| Formula | Symmetry | Case | Method | Specific surface energy [J/m^2] |
|---|---|---|---|---|
| NiZnSi | F-43m | (331) surface plane, without spin polarization | r2SCAN | 1.40 |